{"compound": "ScZnBi", "space_group": "I4/mmm", "method": "PET-MAD-S 1.6 (machine-learned potential)", "V/N [Å³ per atom]": 23.1}